Relaxed structures from a DFT study of N on O's site next to N on O's site in HfSiO4 (I41/amd)

They can include metastable forms, forms that only their symmetry keeps from distorting, and reference structures, such as a clean host or a free molecule. Many lattices were held, and may come from another functional. Learned potentials proposed many of the starting structures, and made any amorphous part.

A supercell with the defect (30 Hf, 2 N, 118 O and 30 Si atoms, charge -1, net moment 1 μB), relaxed in HSE06:
180
Lattice="9.8718 3.2906 8.9562 3.2906 -9.8718 -8.9562 -3.2906 9.8718 -8.9562" pbc="T T T"
O -0.006 0.429 -16.747
Si -0.006 1.645 -15.67
O 1.212 -1.644 -15.259
O 1.207 1.647 -14.589
Hf 3.277 1.646 -14.178
O 3.283 -0.43 -13.766
O -0.002 3.722 -13.094
Si 3.29 -1.644 -12.686
Hf -0.011 1.65 -12.682
O 2.077 -4.931 -12.268
O 2.062 1.648 -12.27
O 4.483 1.648 -12.281
O 2.074 -1.644 -11.612
O 4.501 -1.646 -11.604
Si 3.291 -4.935 -11.188
Si 3.279 1.648 -11.194
Hf -0.015 4.939 -11.186
O -0.003 0.437 -10.783
O 6.548 0.423 -10.777
O -0.001 2.861 -10.78
O 6.572 2.865 -10.784
O 3.292 -6.151 -10.112
O 3.292 -3.719 -10.113
O 3.286 0.434 -10.114
O 3.29 2.861 -10.112
Hf 3.287 -8.23 -9.697
Hf 3.289 -1.645 -9.703
Si -0.002 1.649 -9.698
Si 6.582 1.646 -9.711
Hf 3.288 4.938 -9.699
O 1.212 -1.624 -9.312
O 5.364 -1.65 -9.283
O -1.211 4.929 -9.272
O 1.216 4.929 -9.282
O 5.365 4.951 -9.284
O 5.36 -4.934 -8.614
O 7.799 1.64 -8.63
O 1.217 1.657 -8.623
O 5.371 1.654 -8.621
O -1.203 8.233 -8.616
Hf 3.273 -4.935 -8.201
Si 6.577 -1.641 -8.202
Hf 3.291 1.647 -8.21
Si 0.004 4.931 -8.199
Si 6.578 4.962 -8.197
O 3.293 -7.016 -7.797
O 3.286 -2.853 -7.799
O 3.298 -0.427 -7.802
O 3.293 3.721 -7.794
O 3.277 6.144 -7.8
O 6.583 -2.856 -7.122
O 6.579 -0.425 -7.124
O 0.005 3.72 -7.116
O 6.58 3.73 -7.134
O 0.001 6.149 -7.122
O 6.575 6.165 -7.107
Hf 6.575 -4.933 -6.714
Si 3.295 -1.639 -6.717
Hf -0.001 1.635 -6.704
Hf 6.58 1.657 -6.722
Si 3.287 4.936 -6.714
Hf 0 8.227 -6.717
O 2.091 -4.95 -6.311
O 4.508 -4.93 -6.294
O 2.081 1.65 -6.304
O 8.655 1.648 -6.304
O 4.505 1.65 -6.305
O 2.06 8.227 -6.293
O 4.469 8.197 -6.324
O 2.098 -1.621 -5.631
O 4.52 -1.646 -5.647
O 8.658 -1.648 -5.628
O 2.074 4.937 -5.633
O 4.498 4.935 -5.632
O 8.655 4.935 -5.631
Si 3.289 -4.934 -5.217
Hf 6.583 -1.642 -5.22
Si 3.293 1.649 -5.222
Si 9.869 1.647 -5.224
Hf -0.001 4.936 -5.218
Hf 6.577 4.957 -5.225
Si 3.281 8.221 -5.221
O 6.576 -6.148 -4.809
O 6.584 -3.721 -4.806
O 0.001 0.45 -4.813
O 6.578 0.435 -4.813
O -0.004 2.872 -4.796
O 6.576 2.864 -4.818
O -0.003 7.013 -4.809
O 6.582 6.984 -4.768
O 3.296 -3.724 -4.134
O 9.874 -3.72 -4.138
O 3.308 0.441 -4.138
O 9.87 0.432 -4.145
O 3.286 2.864 -4.142
O 9.87 2.861 -4.144
O 3.288 7.01 -4.137
O 3.277 9.435 -4.143
Si 6.578 -4.935 -3.727
Hf 3.298 -1.643 -3.738
Hf 9.874 -1.644 -3.72
Si -0.001 1.647 -3.727
Si 6.577 1.652 -3.738
Hf 3.29 4.938 -3.725
Si 6.574 8.245 -3.715
O 1.297 -1.602 -3.266
O 5.378 -1.647 -3.325
O 7.801 -1.645 -3.315
O 1.213 4.939 -3.315
O 5.359 4.928 -3.31
O 7.793 4.927 -3.311
O 7.793 1.647 -2.661
O 5.366 1.654 -2.653
O 5.366 -4.939 -2.645
O 7.794 -4.935 -2.647
O 1.213 1.649 -2.644
O 5.367 8.184 -2.601
O 7.791 8.187 -2.61
Hf 9.87 -4.934 -2.23
Si 6.584 -1.646 -2.238
Hf 3.288 1.643 -2.236
Hf 9.868 1.649 -2.243
Si 6.576 4.933 -2.236
Hf 3.3 8.23 -2.23
O 3.311 -2.862 -1.813
O 9.872 -2.852 -1.821
O 3.326 -0.423 -1.813
O 9.871 -0.427 -1.825
O 3.283 3.722 -1.821
O 3.282 6.149 -1.819
O 6.579 -2.861 -1.159
O 6.576 -0.429 -1.166
O 6.577 3.716 -1.161
O 6.577 6.133 -1.14
O 6.642 10.292 -1.13
Hf 6.574 1.645 -0.755
Si 3.303 -1.643 -0.742
Si 9.871 -1.637 -0.731
Si 3.282 4.936 -0.74
Hf 6.583 8.215 -0.74
O 8.65 1.667 -0.356
O 11.082 -4.923 -0.327
O 2.071 1.644 -0.332
O 4.496 1.653 -0.335
O 4.503 8.235 -0.317
O 4.51 -1.648 0.346
O 8.644 -1.634 0.327
O 11.095 -1.634 0.329
O 4.498 4.936 0.339
O 8.654 4.944 0.335
Hf 6.589 -1.647 0.749
Si 3.284 1.648 0.748
Si 9.866 1.672 0.724
Hf 6.579 4.935 0.745
Hf 6.586 11.512 0.748
O 6.559 0.433 1.141
O 6.55 2.863 1.138
O 6.578 7.01 1.169
O 6.58 9.442 1.176
O 3.28 0.433 1.827
O 9.865 0.443 1.766
O 3.277 2.862 1.828
O 9.871 2.89 1.788
Si 6.554 1.65 2.218
Si 6.581 8.225 2.248
Hf 9.857 -1.58 2.319
O 5.362 4.937 2.656
O 7.789 4.94 2.651
O 5.337 1.642 3.298
O 7.763 1.673 3.278
O 7.795 8.224 3.328
Hf 9.862 1.603 3.722
Si 6.579 4.938 3.734
N 9.838 -0.386 4.151
O 6.574 3.725 4.814
Hf 6.561 1.64 5.192
N 8.66 1.615 5.612
O 8.657 4.93 6.315
Si 9.937 1.63 6.736
O 9.891 2.855 7.814
